GaAs (space group F-43m) doped with 6.9×10²⁰ cm⁻³ Mn occupying 3.12% of the Ga sublattice, non-SOC calculation, ordered array of charge-neutral dopants, undoped r2SCAN cell parameters, dopant point group -43m by LAK on r²SCAN geometries (remark: not checked against measurements) -> energy of the L valley above the CBM (undoped) 0.269 eV, change in L-valley energy upon doping, measured from the conduction band edge 0.003 eV